At the evGW0@r2SCAN level, HgAu2SiS3Se (space group No. 8) (at the lattice parameters of Ag2HgSiS3Se) shows a theoretical bandgap of 1.20 eV. At the DFT-HSE06 level, D023 Pd3Mn (space group No. 139) (remark: not the ground state) shows a theoretical bandgap of 0.00 eV.